DFT results

| crystal | symmetry | method | result |
|---|---|---|---|
| Co2PdTe4 | Fd-3m | DFT-r2SCAN | Te quadrupolar asymmetry parameter ηQ 0.00 |
| CuHf2S4 | Fd-3m | DFT-r2SCAN | S quadrupolar asymmetry parameter ηQ 0.00; absolute value of eQV_zz/h at the sulfur nucleus 4.08 MHz; highest ν_NQR(S) 2.04 MHz |